Calculations on CaPd4Al8 (space group I4/mmm, tetragonal) with DFT-r2SCAN yield a G of 74.4 GPa, a Young's modulus E of 186 GPa, a Poisson's ratio ν of 0.25, a density of 5.39 g/cm³, a bulk modulus (K) of 124 GPa and an elastic anisotropy index Aᵁ of 0.17.
Calculations on MgPd7Sb2 (space group I4/mmm, tetragonal) with DFT-r2SCAN yield an electronic density of states at the Fermi level N(EF) of 0.29 per eV per atom.
With DFT-r2SCAN, we obtain for Ba2PdCuAl4 (space group Amm2, orthorhombic) a G of 30.7 GPa, a Young's modulus E of 76.9 GPa, a Poisson's ratio ν of 0.25, a density of 4.73 g/cm³, a bulk modulus (K) of 50.8 GPa and an elastic anisotropy index Aᵁ of 0.65.
Calculations on MgHf2Cu2 (space group P4/mbm, tetragonal) with DFT-r2SCAN yield a CIE L* of 79, a CIELAB a* of 2, a b* of 2 and a C* (CIELAB color) of 3.
Calculations on NiRuPt2 (space group Pmmm, orthorhombic) with DFT-r2SCAN yield an average net Bader charge per Ni atom of 0.37 e, an average net Bader charge per Ru atom of 0.38 e and an average net Bader charge per Pt atom of -0.38 e.
Calculations on RbF4 (space group P1) with DFT-r2SCAN yield a bulk modulus of 15 GPa.
With DFT-r2SCAN, we obtain for Y2MgIrO6 (space group R3) an effective hole mass parallel to the ab plane of 4.6 m₀ and a hole effective mass along the c axis of 3.0 m₀.
Calculations on Hf2Ni3Sn2 (space group R3m, rhombohedral) with DFT-r2SCAN yield an interband imaginary permittivity ε″ at 0.5 eV of 18, an interband imaginary permittivity ε″ at 0.75 eV of 29, an interband imaginary permittivity ε″ at 1 eV of 20, an interband imaginary permittivity ε″ at 1.25 eV of 14, an interband imaginary permittivity ε″ at 1.5 eV of 19 and an interband imaginary permittivity ε″ at 2 eV of 17.